{"formula": "5-layer stack of WS2 in AbA BaB AcA CaC AcA stacking", "case": "stacking listed bottom to top, anions in uppercase", "xc": "optB86b-vdW", "remark": "not checked against measurements", "site-averaged electrostatic potential difference φ_2 − φ_1 (layers indexed bottom to top) [mV]": 7.3, "site-averaged electrostatic potential difference φ_3 − φ_2 (layers indexed bottom to top) [mV]": -56.8, "site-averaged electrostatic potential difference φ_4 − φ_3 (layers indexed bottom to top) [mV]": -0.8, "site-averaged electrostatic potential difference φ_5 − φ_4 (layers indexed bottom to top) [mV]": -7.1}
{"formula": "AlSc", "sg": "Pm3̄m, #221", "case": "at stoichiometry", "xc": "RPBE + transition-state theory with r2SCAN vibrations", "remark": "the same calculation in r2SCAN missed its lab check on diffusion in compounds; a lower path may exist", "E_a of the formula-unit net-transport diffusivity (not tracer) at 300 °C [eV]": 2.55, "common logarithm of the net-transport formula-unit diffusivity (not a tracer diffusivity) in cm²/s at 100 °C": -33.6, "common logarithm of the net-transport formula-unit diffusivity (not a tracer diffusivity) in cm²/s at 300 °C": -21.7, "common logarithm of the net-transport formula-unit diffusivity (not a tracer diffusivity) in cm²/s at 400 °C": -18.3}
{"formula": "a free-standing (100) film of 8 cation layers cut from rock salt (Fm-3m) MgO", "case": "2×2 cell, with 1 × (O added as a peroxide) on each face per 35 Å² cell", "xc": "r2SCAN+rVV10", "remark": "not checked against measurements", "distance between cation planes 1 and 2, counting inward from the surface (average of top and bottom faces) [Å]": 2.140, "distance between cation planes 2 and 3, counting inward from the surface (average of top and bottom faces) [Å]": 2.091, "distance between cation planes 3 and 4, counting inward from the surface (average of top and bottom faces) [Å]": 2.095, "distance between cation planes 4 and 5, counting inward from the surface (average of top and bottom faces) [Å]": 2.094}
{"formula": "titanium-doped Hf₀.₅Zr₀.₅O₂, monoclinic P21/c polymorph, 9.38% cation-site doping", "case": "stress-free, Zr₁₅Hf₁₄Ti₃O₆₄ SQS supercell, one configuration", "xc": "DFT-LDA", "remark": "not checked against measurements", "ΔE vs. Pca2_1 [meV per formula unit]": -49.3}
{"formula": "dissociation of adsorbed acac into adsorbed CH₃CCHC(CH₃)O and O on Mo(110)", "case": "acac: acetylacetonate", "xc": "rev-vdW-DF2", "C-O bond length in the transition state (breaking bond) [Å]": 1.85, "magnitude of the imaginary vibrational wavenumber at the saddle point, slab kept rigid [cm-1]": 469, "net Bader charge on the adsorbate in the activated complex [e]": -2.16, "ZPE correction to E_a,fwd [eV]": -0.11}
{"formula": "amorphous InGaZnO₄ quenched at 270 K/ps", "case": "O atom (bonded to 1 Ga and 2 Zn; 3.19 Å from the defect) at an O vacancy (charge 0; the missing O was bonded to 2 In and 2 Zn; nearest metals In at 1.4 Å, Zn at 2.0 Å, Zn at 2.0 Å, Zn at 3.3 Å and Ga at 3.3 Å)", "xc": "LAK on r2SCAN geometries", "remark": "such values missed their lab check; a learned potential made the glass; the structure isn't a minimum in HSE06; includes a lasting rearrangement of the glass", "oxygen-17 quadrupolar coupling C_Q [MHz]": 5.25}
{"formula": "the (101) surface of tetragonal (P42/nmc) ZrO2", "case": "indexed on the primitive cell, with water at a chemical potential of -1.0 eV from a free molecule's energy at 0 K, lowest termination found", "xc": "r2SCAN+rVV10", "remark": "this method missed its lab check", "surface energy [J/m²]": 1.11}
{"formula": "OSG (SiCOH) with a Si-CH₂-Si to Si-O-Si ratio of 1:3 (Si₃₂C₁₆O₄₈H₃₂ cell)", "case": "one Kr atom", "xc": "r2SCAN on r2SCAN+rVV10 geometries", "remark": "not checked against measurements; the glass is a bond-switching model", "insertion energy at the most favorable site (from the gas phase, negative when bound, median across 5 cells) [eV]": -0.07}
{"formula": "Sc-substituted m-phase Hf₀.₅Zr₀.₅O₂ (P21/c) with a Sc cation fraction of 12.5% and a compensating O-vacancy fraction of 3.12%", "case": "polar-phase (001) in-plane lattice, ε_∥ = 0%, this phase in its lowest-energy epitaxial orientation, single quasirandom Hf₁₄Zr₁₄Sc₄O₆₂ supercell", "xc": "r2SCAN+rVV10", "average Z*_Born(Sc) [e]": 3.88, "average Z*_Born(Hf) [e]": 5.12, "average Z*_Born(Zr) [e]": 5.18, "average Z*_Born(O) [e]": -2.58}
{"formula": "gaseous GaMe3(C2H4)", "xc": "PBE0-D3(BJ)", "permanent dipole moment [D]": 1.54, "ε_HOMO [eV]": -7.15, "calculated frontier orbital energy gap [eV]": 6.46, "ZPE correction to the electronic energy [kJ/mol]": 420.2, "S°_298 [J/(mol K)]": 450, "harmonic IR peak position of the most intense band [cm-1]": 1007}
{"formula": "neutral La atom interacting with a neutral Pt atom in vacuum", "case": "state: lowest found, ratio: interaction energy / unscreened nuclear repulsion energy", "xc": "scalar-relativistic r2SCAN", "remark": "not checked against measurements", "screening function at r = 0.4 Å": 0.0573, "screening function at r = 0.45 Å": 0.0450, "screening function at r = 0.5 Å": 0.0361, "screening function at r = 0.6 Å": 0.0239, "screening function at r = 0.7 Å": 0.0159, "screening function at r = 0.8 Å": 0.0109}
{"formula": "AlCpCl adsorbed on Al/Ni-terminated NiAl(110)", "xc": "rev-vdW-DF2", "remark": "this method missed its lab check", "formation energy ΔE_f with respect to solid aluminum and gaseous CH₄, HCl and H₂ [eV]": 3.28}
{"formula": "bulk Ge (Fd-3m) containing As_Ge defects at a site fraction of 0.781% (3.4×10²⁰ cm⁻³)", "case": "periodic dopants in charge state q = 0, undoped lattice parameters from r2SCAN, w/o SOC, CB edge taken as E_c(L)", "xc": "TASK on r2SCAN geometries", "remark": "not checked against measurements", "E_F − E_C (rigid-band approximation, undoped host at the same electron concentration) [eV]": 0.275, "DOS at the Fermi level in the rigid-band approximation (undoped host, same electron density) [per eV per cm³]": 2e+21}
{"formula": "Pb₃Sr", "sg": "Pm3̄m, #221", "case": "r2SCAN-relaxed structure", "xc": "r2SCAN + Boltzmann transport with a constant mean free path", "remark": "this method missed its lab check; the lattice has imaginary phonons at 295 K in one or more functionals", "low-field Hall coefficient R_0 at T = 295 K [×10⁻¹⁰ m³/C]": -29.0}
{"formula": "monoclinic (P21/c) Hf0.5Zr0.5O2 with Al on 18.8% of the cation sites and compensating vacancies on 4.69% of the O sites", "case": "stress-free, one quasi-random Hf13Zr13Al6O61 cell", "xc": "r2SCAN+rVV10", "effective coordination number of oxygen": 3.1, "d_mean(O), bond length [Å]": 2.061}
{"formula": "monoclinic HfO₂", "case": "(La_{Hf}–Hᵢ) defect complex, total spin moment of 1 μB in the +1 charge state and 0 μB in the 0 charge state, with a metastable structure in the 0 charge state", "xc": "r²SCAN", "remark": "one charge would lose its carrier to a band; this method missed its lab check", "(+1/0) thermodynamic transition level above the valence band edge [eV]": -0.03, "(+1/0) thermodynamic transition level below the conduction band edge [eV]": 4.61}
{"formula": "amorphous-phase Al₂SiO₅", "case": "one triplet O2 molecule, at the bottleneck of one cell, ring of 3 Al, 4 Si and 7 O atoms, centered 1.56 Å from the nearest atom of the unperturbed glass, shortest contact O–O 2.28 Å", "xc": "r2SCAN on r2SCAN+rVV10 geometries", "remark": "not checked against measurements; a learned potential made the glass; bonds of the glass change; the search can miss sites where the gas takes an electron or reacts", "overall permeation barrier along the optimal minimum-energy path (MEP) through the glass, referenced to the isolated gas species [eV]": 2.75}
{"formula": "gaseous TaF5(CO)", "xc": "PBE0-D3(BJ)", "shortest Ta-F distance, centre to ligand [Å]": 1.834, "max. Ta-F bond length (central atom to ligand) [Å]": 1.873, "Ta-C bond length (central atom to ligand) [Å]": 2.504, "intrinsic atomic orbital partial charge on the central tantalum [e]": 2.17, "q_Bader(Ta), central atom [e]": 3.25}
{"formula": "amorphous multicomponent oxide with In, Ga and Zn cations in a mole ratio of 1:2:1", "case": "In atom (neighbours O at 2.05, 2.07, 2.21 and 2.46 Å; nearest metal Ga at 3.00 Å; 3.46 Å from the defect) with the most spin in its sphere at an O vacancy holding one H (charge 0; as H on metal; the missing O was bonded to 1 In and 2 Ga; nearest metals Ga at 1.9 Å, Ga at 1.9 Å, Zn at 3.0 Å, Ga at 3.1 Å and Ga at 3.2 Å)", "xc": "LAK on r2SCAN geometries", "remark": "not checked against measurements; a learned potential made the glass; the isotropic part lacks core polarization; this form is never the stable one in HSE06", "isotropic hyperfine parameter a for In-115 [MHz]": 5445, "principal ¹¹⁵In hyperfine coupling constant of least magnitude [MHz]": 5351, "¹¹⁵In HFCC (intermediate-magnitude principal component) [MHz]": 5358, "¹¹⁵In HFCC (largest-magnitude principal component) [MHz]": 5627}
{"formula": "TeO(OH)₂(H₂O) + HF = TeF(OH)₃(H₂O) (aqueous)", "xc": "LC-ωPBE-D3(BJ)/SMD//B3LYP-D4 with no outer waters", "remark": "not checked against measurements, and ωB97M-V/SMD's mean absolute error on binding constants is 8.1 log units", "logarithmic equilibrium constant log K at 25 °C": 6.3}
{"formula": "bare amorphous Al₂O₃ substrate", "case": "Cl atom (bonded to Hf; Cl-Hf 2.36 Å) of intact adsorbed HfCl4, surface coverage 0.90 nm⁻²", "xc": "r2SCAN ΔSCF on r2SCAN+rVV10 geometries", "remark": "its lab check passed, but had no case like this; one small patch, and a learned potential made the glass; at best metastable, as a reacted form is lower", "E_B(Cl 2p3/2) (adsorbate-free surface E_vac = 0, calibrated to one experimental line) [eV]": 204.69}
{"formula": "Ca-substituted m-phase HfO₂ (P21/c) with a Ca cation fraction of 6.25% and a compensating O-vacancy fraction of 3.12%", "case": "polar-phase (001) in-plane lattice, ε_∥ = -2%, this phase in its lowest-energy epitaxial orientation, single quasirandom Hf₃₀Ca₂O₆₂ supercell", "xc": "r2SCAN+rVV10", "remark": "not checked against measurements", "shortest lattice parameter of the pseudocubic cell [Å]": 4.922, "median of the three pseudocubic lattice parameters [Å]": 5.136, "longest pseudocubic lattice parameter [Å]": 5.366}
{"formula": "Sr-doped tetragonal (P42/nmc) ZrO₂ with Sr on 3.12% of cation sites and compensating vacancies on 1.56% of O sites", "case": "polar-phase (001) in-plane lattice, ε_∥ = -3%, this phase in its lowest-energy epitaxial orientation, single quasirandom Zr₃₁SrO₆₃ supercell", "xc": "DFT-LDA", "remark": "not checked against measurements", "shortest lattice parameter of the pseudocubic cell [Å]": 4.871, "median of the three pseudocubic lattice parameters [Å]": 5.066, "longest pseudocubic lattice parameter [Å]": 5.163}
{"formula": "gaseous OAc", "case": "name: the neutral radical of the acetato ligand", "xc": "PBE0-D3(BJ)//ωB97X-D3(BJ)", "remark": "this method's mean absolute error is over its lab check's limit", "adiabatic electron affinity [eV]": 3.02}